Calculated properties

1. CsCdAs [P4/nmm]: r2SCAN+rVV10 volume per atom 30.9 A^3/atom
2. LaAc4Ni2Pd2In [P2/m]: r2SCAN volume per atom 27.5 A^3/atom
3. Mn6Pd7Ge5 [Imm2]: r2SCAN volume per atom 15.3 A^3/atom
4. Cs2Cu6P5 [I4/mmm]: r2SCAN volume per atom 20.1 A^3/atom